formula, system, theory, remark, shortest Al–O bond [Å], longest Al–O bond [Å], substrate–adsorbate bond distance d(Al–Cl) [Å]
bare alpha-Al2O3 (0001), "surface Al atom (bonded to 3 O, and to Cl of the adsorbate; 0.3 Å above the adsorbate-free surface's top heavy atom) beside intact adsorbed MoOCl4, coverage 0.73 per nm²", r2SCAN+rVV10, "partly dissociated, with a bond stretched by over 18%; a bond of the surface opens", 1.72, 1.74, 2.37